Relaxed structures from a DFT study of interstitial Fe at the 90° Shockley partial in Ge (Fd-3m)

They can include metastable forms and reference structures, such as a clean host or a free molecule. Learned potentials proposed many of the starting structures, and made any amorphous part.

The defect in the dipole's cell (FeGe576, charge +1, net moment 3 μB), relaxed in r2SCAN:
577
Lattice="19.6782 -19.7375 0.0104 21.9969 19.7375 -0.0297 0 0 16.0607" pbc="T T T"
Ge 20.512 -16.856 0.017
Ge 22.792 -16.019 0.014
Ge 15.747 -13.563 0.016
Ge 22.7 -13.561 0.01
Ge 18.064 -12.735 0.015
Ge 24.978 -12.695 0.007
Ge 11.012 -10.292 0.017
Ge 18.026 -10.268 0.011
Ge 24.95 -10.254 0.004
Ge 20.348 -9.451 0.008
Ge 20.374 -6.989 0.009
Ge 27.269 -6.999 -0.004
Ge 15.734 -6.159 0.003
Ge 22.698 -6.167 0.005
Ge 29.577 -6.2 0.019
Ge 8.614 -6.143 0.009
Ge 29.61 -3.755 0.032
Ge 36.336 -3.81 -0.011
Ge 8.53 -3.667 -0.002
Ge 15.833 -3.689 0.003
Ge 22.797 -3.706 0.006
Ge 3.833 -2.878 0.021
Ge 18.205 -2.88 0.002
Ge 25.127 -2.884 0
Ge 18.518 -0.427 0.01
Ge 1.134 0.414 0.033
Ge 20.851 0.417 -0.01
Ge 35.565 2.813 0.023
Ge 7.676 2.916 -0.005
Ge 21.145 2.869 0.001
Ge 14.357 3.019 0.016
Ge 23.49 3.703 0
Ge 37.857 3.71 0.005
Ge 16.659 3.765 0.002
Ge 30.656 6.095 0.013
Ge 16.721 6.201 0.005
Ge 23.607 6.164 -0.002
Ge 33.006 6.938 -0.006
Ge 19.027 7.006 -0.002
Ge 25.948 6.976 0.002
Ge 25.983 9.446 -0.003
Ge 12.161 9.455 -0.014
Ge 19.049 9.453 0
Ge 14.459 10.252 0.02
Ge 21.352 10.281 -0.008
Ge 28.315 10.264 0.011
Ge 21.318 12.737 -0.009
Ge 28.291 12.742 -0.004
Ge 16.727 13.496 -0.013
Ge 23.622 13.563 -0.011
Ge 23.527 16.023 -0.013
Ge 18.905 16.829 -0.013
Ge 3.499 -0.415 0.082
Ge 7.952 0.448 0.072
Ge 30.597 3.589 0.06
Ge 14.437 12.685 0.056
Ge 31.924 -3.002 0.157
Ge 13.924 0.642 0.275
Ge 32.502 -0.68 0.757
Ge 11.605 0.649 1.304
Ge 34.822 -0.641 1.749
Ge 11.043 3.001 1.84
Ge 12.2 -6.082 1.943
Ge 12.235 -3.577 1.875
Ge 24.326 0.406 1.945
Ge 8.719 7.064 1.937
Ge 17.067 -16.855 2.03
Ge 19.356 -16.013 2.028
Ge 19.243 -13.556 2.02
Ge 26.128 -13.529 1.999
Ge 14.514 -12.793 2.02
Ge 21.545 -12.731 2.016
Ge 14.507 -10.296 2.011
Ge 21.507 -10.275 2.012
Ge 28.379 -10.253 1.983
Ge 16.845 -9.463 2.02
Ge 30.692 -9.501 2.002
Ge 9.841 -9.435 2.026
Ge 23.81 -9.441 2.013
Ge 30.685 -7.083 2.01
Ge 16.876 -6.983 2.023
Ge 23.834 -6.99 2.011
Ge 9.846 -6.925 2.012
Ge 19.221 -6.171 2.018
Ge 26.144 -6.174 2.004
Ge 5.036 -3.688 2.035
Ge 19.324 -3.704 2.022
Ge 26.232 -3.721 2.007
Ge 35.232 -3.033 2.015
Ge 21.671 -2.877 2.011
Ge 28.545 -2.92 2.045
Ge 7.358 -2.827 2.043
Ge 14.678 -2.816 1.988
Ge 28.801 -0.459 1.973
Ge 21.957 -0.422 1.993
Ge 17.489 0.424 2.038
Ge 39.382 0.418 1.993
Ge 4.269 2.885 2.015
Ge 17.715 2.881 2.015
Ge 24.651 2.858 1.991
Ge 34.186 3.531 2
Ge 27.046 3.648 1.988
Ge 20.036 3.706 2.01
Ge 6.513 3.767 1.98
Ge 13.271 3.897 1.996
Ge 27.128 6.129 1.996
Ge 34.169 6.054 1.995
Ge 20.145 6.162 2.006
Ge 13.3 6.302 2.01
Ge 29.491 6.922 2.038
Ge 15.609 7.034 2.012
Ge 22.464 6.995 2.004
Ge 29.51 9.428 2.013
Ge 15.613 9.46 2.024
Ge 22.5 9.457 2.004
Ge 17.906 10.276 2.009
Ge 24.821 10.28 2.002
Ge 17.871 12.718 2.009
Ge 24.797 12.747 2
Ge 20.157 13.552 2.001
Ge 27.117 13.581 2.003
Ge 20.06 16.002 1.994
Ge 22.337 16.845 1.994
Ge 22.027 19.307 2.005
Ge 32.974 -6.293 2.104
Ge 15.177 -0.385 2.085
Ge 4.673 0.433 2.089
Ge 31.722 2.758 2.116
Ge 32.964 -3.871 2.165
Ge 7.087 -0.356 2.197
Ge 31.09 0.357 2.431
Ge 11.741 -0.357 3.607
Ge 35.785 0.354 3.839
Ge 11.132 -2.765 3.91
Ge 38.193 -0.441 3.942
Ge 27.658 0.378 3.947
Ge 9.889 3.851 3.862
Ge 9.875 6.274 3.921
Ge 20.526 -16.851 4.033
Ge 22.802 -16.01 4.033
Ge 15.737 -13.582 4.021
Ge 22.697 -13.56 4.024
Ge 18.057 -12.749 4.024
Ge 24.983 -12.73 4.017
Ge 11.011 -10.301 4.027
Ge 18.026 -10.282 4.022
Ge 24.942 -10.287 4.015
Ge 20.348 -9.461 4.02
Ge 27.234 -9.47 3.998
Ge 13.339 -9.427 4.009
Ge 20.377 -6.999 4.019
Ge 27.234 -7.044 4.009
Ge 13.353 -6.922 3.986
Ge 29.544 -6.315 4.013
Ge 22.697 -6.169 4.017
Ge 8.684 -6.054 4.03
Ge 15.715 -6.13 4.027
Ge 29.57 -3.91 4.027
Ge 36.345 -3.78 4.047
Ge 22.797 -3.713 4.013
Ge 15.787 -3.648 4.035
Ge 8.672 -3.533 4.023
Ge 3.803 -2.888 4.032
Ge 18.181 -2.864 4.03
Ge 25.119 -2.889 4.009
Ge 3.481 -0.424 4.039
Ge 25.344 -0.432 3.986
Ge 1.156 0.424 4.014
Ge 20.865 0.416 4.034
Ge 28.162 2.809 4.031
Ge 35.501 2.824 3.98
Ge 14.291 2.908 3.98
Ge 21.16 2.87 4.012
Ge 7.623 3.014 4.014
Ge 16.602 3.712 4.016
Ge 23.509 3.699 4
Ge 37.823 3.688 3.99
Ge 16.698 6.166 4.019
Ge 23.621 6.166 4.005
Ge 33.003 6.926 4.01
Ge 19.008 6.983 4.012
Ge 25.966 6.98 4.001
Ge 12.161 7.068 4.014
Ge 19.038 9.433 4.012
Ge 12.155 9.486 4.021
Ge 26.003 9.46 4.003
Ge 14.469 10.238 4.041
Ge 21.34 10.269 4.011
Ge 28.342 10.294 4.011
Ge 21.309 12.726 4.009
Ge 28.34 12.792 4.004
Ge 16.724 13.516 4.027
Ge 23.611 13.552 4.005
Ge 23.507 16.009 4.001
Ge 18.909 16.844 4.001
Ge 18.495 -0.411 4.087
Ge 14.034 0.446 4.063
Ge 30.606 3.578 4.14
Ge 30.649 6.083 4.079
Ge 14.455 12.658 4.076
Ge 31.799 -3.012 4.178
Ge 8.051 0.626 4.301
Ge 31.231 -0.663 4.721
Ge 10.361 0.639 5.342
Ge 28.912 -0.654 5.754
Ge 39.361 0.411 5.948
Ge 10.923 2.98 5.871
Ge 17.034 -16.863 6.03
Ge 19.334 -16.026 6.035
Ge 19.233 -13.567 6.034
Ge 26.126 -13.513 6.039
Ge 14.563 -12.737 6.027
Ge 21.536 -12.742 6.032
Ge 14.532 -10.259 6.013
Ge 21.496 -10.286 6.03
Ge 28.387 -10.262 6
Ge 23.799 -9.461 6.022
Ge 30.686 -9.467 6.037
Ge 9.84 -9.44 6.035
Ge 16.866 -9.445 6.026
Ge 16.893 -6.976 6.023
Ge 23.816 -7.014 6.025
Ge 30.682 -7.047 6.043
Ge 9.846 -6.935 6.033
Ge 19.234 -6.168 6.025
Ge 26.121 -6.211 6.017
Ge 12.194 -6.089 6.009
Ge 26.176 -3.775 6.019
Ge 5.019 -3.711 6.028
Ge 19.339 -3.707 6.023
Ge 12.222 -3.587 5.985
Ge 28.479 -3.031 6.005
Ge 21.686 -2.877 6.021
Ge 35.176 -2.927 6.028
Ge 7.32 -2.824 6.02
Ge 34.91 -0.457 5.954
Ge 21.977 -0.424 6.033
Ge 24.309 0.422 6.011
Ge 4.276 2.898 6.03
Ge 17.698 2.873 6.025
Ge 24.628 2.873 6.018
Ge 13.232 3.742 5.998
Ge 20.028 3.698 6.013
Ge 27.003 3.685 6.012
Ge 34.328 3.672 6.021
Ge 6.525 3.791 6.044
Ge 34.24 6.147 6.011
Ge 13.268 6.187 6.006
Ge 20.141 6.158 6.018
Ge 27.111 6.156 6.02
Ge 8.735 7.043 5.956
Ge 15.574 6.988 6.029
Ge 22.465 6.985 6.012
Ge 29.466 6.965 6.05
Ge 15.596 9.428 6.046
Ge 22.499 9.447 6.014
Ge 29.501 9.454 6.028
Ge 17.897 10.244 6.021
Ge 24.821 10.267 6.011
Ge 17.874 12.686 6.019
Ge 24.792 12.733 6.009
Ge 20.152 13.554 6.015
Ge 27.11 13.561 6.01
Ge 20.064 16.011 6.012
Ge 22.344 16.85 6.01
Ge 22.046 19.317 5.986
Ge 32.981 -6.275 6.085
Ge 32.96 -3.855 6.132
Ge 14.633 -2.814 6.068
Ge 6.806 -0.386 6.13
Ge 4.504 0.431 6.069
Ge 17.317 0.429 6.095
Ge 32.005 2.8 6.114
Ge 14.892 -0.346 6.203
Ge 32.629 0.391 6.4
Ge 10.23 -0.39 7.621
Ge 27.923 0.333 7.844
Ge 10.854 -2.802 7.917
Ge 36.047 0.385 7.931
Ge 9.892 3.84 7.912
Ge 20.512 -16.856 8.046
Ge 22.792 -16.018 8.045
Ge 15.749 -13.557 8.04
Ge 22.7 -13.561 8.04
Ge 18.066 -12.732 8.043
Ge 24.978 -12.695 8.037
Ge 11.012 -10.289 8.043
Ge 18.028 -10.266 8.04
Ge 24.95 -10.254 8.034
Ge 13.351 -9.45 8.023
Ge 20.349 -9.449 8.038
Ge 27.251 -9.438 8.008
Ge 13.38 -6.962 8
Ge 20.375 -6.988 8.038
Ge 27.268 -6.999 8.024
Ge 15.735 -6.158 8.032
Ge 22.699 -6.167 8.033
Ge 29.577 -6.202 8.045
Ge 8.615 -6.144 8.039
Ge 29.608 -3.757 8.049
Ge 36.329 -3.799 8.012
Ge 8.531 -3.667 8.029
Ge 15.833 -3.689 8.033
Ge 22.798 -3.706 8.034
Ge 18.205 -2.879 8.032
Ge 25.128 -2.885 8.023
Ge 18.517 -0.427 8.039
Ge 25.5 -0.44 7.956
Ge 38.35 -0.437 7.989
Ge 20.851 0.417 8.018
Ge 28.189 2.8 7.983
Ge 35.554 2.829 8.02
Ge 7.676 2.916 8.026
Ge 21.137 2.869 8.024
Ge 14.357 3.019 8.046
Ge 30.606 3.578 8.024
Ge 23.478 3.704 8.015
Ge 37.851 3.715 8.021
Ge 16.659 3.765 8.032
Ge 30.657 6.089 8.039
Ge 16.721 6.2 8.036
Ge 23.605 6.165 8.026
Ge 9.867 6.262 7.966
Ge 33.007 6.944 8.014
Ge 12.166 7.035 8.009
Ge 19.026 7.005 8.027
Ge 25.946 6.978 8.025
Ge 25.982 9.447 8.025
Ge 12.161 9.456 8.017
Ge 19.05 9.451 8.031
Ge 21.352 10.281 8.022
Ge 28.315 10.263 8.035
Ge 21.319 12.738 8.021
Ge 28.292 12.741 8.025
Ge 16.723 13.504 8.016
Ge 23.623 13.564 8.019
Ge 23.528 16.024 8.018
Ge 18.9 16.833 8.016
Ge 3.833 -2.878 8.051
Ge 3.5 -0.414 8.114
Ge 1.135 0.415 8.065
Ge 7.953 0.448 8.103
Ge 14.459 10.254 8.054
Ge 14.435 12.687 8.087
Ge 31.92 -2.998 8.167
Ge 13.925 0.642 8.305
Ge 32.521 -0.659 8.665
Ge 11.606 0.649 9.335
Ge 34.805 -0.629 9.762
Ge 12.235 -3.577 9.906
Ge 11.044 3.001 9.872
Ge 19.242 -13.557 10.049
Ge 26.128 -13.528 10.029
Ge 14.535 -12.769 10.047
Ge 21.544 -12.732 10.046
Ge 14.517 -10.279 10.04
Ge 21.506 -10.276 10.042
Ge 28.379 -10.251 10.013
Ge 16.853 -9.453 10.05
Ge 30.692 -9.497 10.033
Ge 23.808 -9.444 10.043
Ge 30.683 -7.078 10.04
Ge 23.831 -6.994 10.041
Ge 9.847 -6.925 10.043
Ge 19.224 -6.168 10.048
Ge 26.141 -6.181 10.033
Ge 12.201 -6.082 9.973
Ge 26.219 -3.73 10.034
Ge 35.228 -3.02 10.04
Ge 21.673 -2.877 10.039
Ge 14.679 -2.817 10.018
Ge 28.738 -0.488 9.993
Ge 21.958 -0.423 10.021
Ge 24.328 0.403 9.967
Ge 39.375 0.42 10.019
Ge 4.269 2.886 10.045
Ge 17.715 2.88 10.045
Ge 24.62 2.858 10.009
Ge 34.24 3.594 10.011
Ge 20.035 3.705 10.038
Ge 26.998 3.653 9.985
Ge 6.513 3.768 10.01
Ge 13.273 3.897 10.027
Ge 27.119 6.133 10.022
Ge 34.196 6.096 10.014
Ge 20.144 6.161 10.036
Ge 13.3 6.302 10.041
Ge 15.609 7.034 10.044
Ge 22.463 6.995 10.033
Ge 8.719 7.065 9.968
Ge 29.508 9.434 10.04
Ge 22.5 9.457 10.033
Ge 17.906 10.276 10.037
Ge 24.821 10.281 10.031
Ge 17.871 12.719 10.035
Ge 24.798 12.747 10.03
Ge 20.156 13.553 10.03
Ge 27.118 13.581 10.033
Ge 20.058 16.004 10.022
Ge 22.335 16.846 10.023
Ge 22.023 19.308 10.035
Ge 17.058 -16.853 10.051
Ge 19.351 -16.013 10.055
Ge 9.842 -9.436 10.054
Ge 16.881 -6.976 10.052
Ge 32.97 -6.283 10.134
Ge 5.037 -3.688 10.065
Ge 19.325 -3.702 10.051
Ge 28.535 -2.948 10.068
Ge 7.358 -2.827 10.074
Ge 15.177 -0.386 10.115
Ge 4.674 0.434 10.12
Ge 17.49 0.423 10.069
Ge 31.796 2.848 10.069
Ge 29.484 6.927 10.054
Ge 15.613 9.461 10.055
Ge 32.961 -3.856 10.178
Ge 7.088 -0.356 10.228
Ge 31.041 0.287 10.316
Ge 11.742 -0.357 11.638
Ge 11.132 -2.765 11.941
Ge 35.765 0.352 11.867
Ge 9.889 3.852 11.892
Ge 24.983 -12.729 12.047
Ge 24.942 -10.286 12.046
Ge 27.235 -9.468 12.028
Ge 13.343 -9.424 12.04
Ge 20.377 -6.999 12.05
Ge 27.234 -7.04 12.041
Ge 13.354 -6.92 12.017
Ge 29.546 -6.31 12.045
Ge 22.697 -6.171 12.048
Ge 22.794 -3.714 12.043
Ge 25.116 -2.893 12.04
Ge 25.334 -0.435 12.017
Ge 38.184 -0.441 11.968
Ge 1.154 0.424 12.043
Ge 27.651 0.374 11.987
Ge 28.073 2.818 12.03
Ge 35.506 2.827 12.007
Ge 14.293 2.907 12.011
Ge 21.155 2.87 12.043
Ge 7.624 3.015 12.045
Ge 16.604 3.711 12.048
Ge 23.501 3.7 12.029
Ge 37.829 3.689 12.021
Ge 16.699 6.164 12.049
Ge 23.617 6.166 12.034
Ge 9.875 6.275 11.952
Ge 33.026 6.931 12.041
Ge 19.008 6.982 12.042
Ge 25.961 6.983 12.029
Ge 12.162 7.069 12.044
Ge 19.039 9.433 12.04
Ge 26.001 9.463 12.033
Ge 21.341 10.269 12.041
Ge 28.34 10.296 12.042
Ge 21.309 12.726 12.038
Ge 28.34 12.793 12.035
Ge 23.611 13.553 12.035
Ge 23.507 16.01 12.03
Ge 18.908 16.844 12.029
Ge 20.521 -16.851 12.062
Ge 22.799 -16.01 12.062
Ge 15.739 -13.579 12.052
Ge 22.696 -13.56 12.054
Ge 18.059 -12.748 12.055
Ge 11.012 -10.295 12.06
Ge 18.027 -10.281 12.052
Ge 20.348 -9.461 12.051
Ge 8.685 -6.055 12.061
Ge 15.717 -6.129 12.058
Ge 29.562 -3.903 12.064
Ge 36.345 -3.783 12.07
Ge 15.788 -3.648 12.065
Ge 8.673 -3.533 12.054
Ge 3.803 -2.888 12.062
Ge 18.182 -2.864 12.06
Ge 3.48 -0.424 12.068
Ge 18.496 -0.411 12.117
Ge 14.035 0.445 12.094
Ge 20.867 0.415 12.064
Ge 30.467 3.66 12.078
Ge 30.653 6.14 12.111
Ge 12.155 9.488 12.052
Ge 14.467 10.242 12.07
Ge 14.452 12.665 12.105
Ge 16.724 13.514 12.052
Ge 31.798 -3.016 12.206
Fe 31.696 1.598 12.214
Ge 8.052 0.627 12.331
Ge 31.19 -0.711 12.907
Ge 10.361 0.639 13.373
Ge 28.859 -0.658 13.832
Ge 10.923 2.981 13.901
Ge 14.533 -10.259 14.046
Ge 28.387 -10.261 14.031
Ge 12.195 -6.089 14.041
Ge 12.222 -3.587 14.016
Ge 28.466 -3.043 14.049
Ge 34.93 -0.487 13.994
Ge 24.308 0.42 14.046
Ge 39.356 0.408 13.977
Ge 13.233 3.742 14.028
Ge 20.032 3.697 14.049
Ge 26.983 3.692 14.049
Ge 13.268 6.187 14.036
Ge 20.142 6.158 14.049
Ge 27.103 6.16 14.049
Ge 8.735 7.044 13.986
Ge 22.465 6.984 14.045
Ge 22.5 9.446 14.045
Ge 17.898 10.244 14.049
Ge 24.821 10.266 14.043
Ge 17.874 12.685 14.047
Ge 24.792 12.733 14.04
Ge 20.152 13.553 14.044
Ge 27.109 13.561 14.041
Ge 20.064 16.011 14.041
Ge 22.344 16.85 14.039
Ge 22.044 19.316 14.014
Ge 17.031 -16.865 14.066
Ge 19.332 -16.028 14.068
Ge 19.231 -13.568 14.067
Ge 26.126 -13.512 14.069
Ge 14.568 -12.738 14.061
Ge 21.535 -12.744 14.064
Ge 21.495 -10.288 14.062
Ge 23.798 -9.463 14.053
Ge 30.686 -9.465 14.067
Ge 9.84 -9.441 14.069
Ge 16.866 -9.446 14.057
Ge 16.893 -6.977 14.054
Ge 23.812 -7.017 14.057
Ge 30.681 -7.044 14.077
Ge 9.846 -6.935 14.065
Ge 32.979 -6.269 14.117
Ge 19.234 -6.168 14.056
Ge 26.118 -6.216 14.05
Ge 26.165 -3.782 14.055
Ge 5.019 -3.711 14.058
Ge 19.339 -3.707 14.055
Ge 21.686 -2.877 14.054
Ge 35.191 -2.947 14.062
Ge 7.32 -2.823 14.05
Ge 14.633 -2.814 14.099
Ge 21.976 -0.425 14.065
Ge 4.504 0.431 14.099
Ge 17.318 0.429 14.126
Ge 4.275 2.898 14.059
Ge 17.701 2.873 14.058
Ge 24.616 2.873 14.05
Ge 34.382 3.674 14.076
Ge 6.524 3.791 14.073
Ge 34.244 6.149 14.053
Ge 15.575 6.988 14.058
Ge 29.456 6.974 14.093
Ge 15.596 9.428 14.074
Ge 29.498 9.462 14.061
Ge 32.963 -3.844 14.172
Ge 6.806 -0.385 14.159
Ge 14.893 -0.347 14.234
Ge 32.073 2.812 14.276
Ge 32.678 0.337 14.544
Ge 10.23 -0.39 15.651
Ge 10.853 -2.802 15.947
Ge 27.91 0.342 15.915
Ge 9.891 3.84 15.941
Ge 27.251 -9.438 16.04
Ge 13.38 -6.964 16.032
Ge 25.493 -0.438 15.998
Ge 38.359 -0.441 16.025
Ge 36.057 0.371 15.969
Ge 28.187 2.806 16.008
Ge 9.867 6.261 15.995
Ge 12.165 7.034 16.038
Ge 13.35 -9.453 16.056
